First-principles data

With transition-state theory with Eckart tunneling on ωB97M-V//ωB97X-D3(BJ), we obtain for the bimolecular oxidative-addition reaction between Pt(CH$_{3}$)$_{2}$(CO)(g) and SiH$_{2}$Cl$_{2}$(g) producing Pt(SiH$_{2}$Cl)(CH$_{3}$)$_{2}$Cl(CO)(g) (remark: this method missed its lab check on rates; overstated, as the saddle lies below the reactants; may be far slower at low pressure) a log10 of the reaction probability per collision (100 °C, high-pressure limit) of -4.0, a log10 of the reaction probability per collision (200 °C, high-pressure limit) of -4.5, a log10 of the reaction probability per collision (300 °C, high-pressure limit) of -4.7 and a log10 of the reaction probability per collision (400 °C, high-pressure limit) of -4.9.
With transition-state theory with Eckart tunneling on ωB97M-V//ωB97X-D3(BJ), we obtain for the gas-phase proton-transfer reaction AlH(CH$_{3}$)$_{2}$ + H$_{2}$O$_{2}$ → AlH(CH$_{3}$)(OOH) + CH$_{4}$ (remark: this method missed its lab check on rates; overstated, as the saddle lies below the reactants) a log10 of the reaction probability per collision (100 °C, high-pressure limit) of -4.5, a log10 of the reaction probability per collision (200 °C, high-pressure limit) of -4.6, a log10 of the reaction probability per collision (300 °C, high-pressure limit) of -4.6 and a log10 of the reaction probability per collision (400 °C, high-pressure limit) of -4.6.
With transition-state theory with Eckart tunneling on ωB97M-V//ωB97X-D3(BJ), we obtain for the gas-phase protolysis InH2F + H2 → InH3 + HF (remark: this method missed its lab check on rates) a log10 of the reaction probability per collision (100 °C, high-pressure limit) of -14.0, a log10 of the reaction probability per collision (200 °C, high-pressure limit) of -11.8, a log10 of the reaction probability per collision (300 °C, high-pressure limit) of -10.3 and a log10 of the reaction probability per collision (400 °C, high-pressure limit) of -9.2.
With transition-state theory with Eckart tunneling on ωB97M-V//ωB97X-D3(BJ), we obtain for the gas-phase ligand exchange Sn(CH3)4 + Zn(C2H5)2 → Sn(C2H5)(CH3)3 + Zn(C2H5)(CH3) (remark: not checked against measurements) a log10 of the reaction probability per collision (100 °C, high-pressure limit) of -24.6, a log10 of the reaction probability per collision (200 °C, high-pressure limit) of -20.7, a log10 of the reaction probability per collision (300 °C, high-pressure limit) of -18.1 and a log10 of the reaction probability per collision (400 °C, high-pressure limit) of -16.3.